When a complex of an O-for-C substitution and a Be-for-Si substitution in 4H-SiC in P6_3mc (4H polytype, charge 0, on the C site with 4 Si at 1.88 to 1.90 Å and the Si site with 4 C at 1.88 to 1.89 Å, atom: O with 3 Si at 1.86 Å, part of the defect) is calculated with r2SCAN ΔSCF (remark: such values missed their lab check), the core-level O 1s binding-energy shift (relative to O on C's site at charge +2) is -1.00 eV, the initial-state part of the O 1s shift (relative to O on C's site at charge +2) is -1.47 eV and the final-state (screening) part of the O 1s shift (relative to O on C's site at charge +2) is 0.47 eV.

We ran HISS on a carbon vacancy close to the interface between a SiO2 overlayer and 4H-SiC(1-100) (0.2 Å into the 4H-SiC from interface 1, at a site bonded to 1 O + 3 Si, Fermi level at the VBM of 4H-SiC, against graphite) (remark: one site in one model; the defect moves or rebonds away from this site; its rebonding leaves an atom further out short of a bond; not converged with the cell's size; not checked against measurements) and found that its formation energy (charge -2) is 6.45 eV.